Calculated properties

| Crystal | Symmetry | Functional | E_mix (ref. Cs2NiBi2 and Rb2NiBi2, both Cmcm) [meV/atom] |
|---|---|---|---|
| CsRbNiBi2 | #63 | DFT-r2SCAN | -11.73 |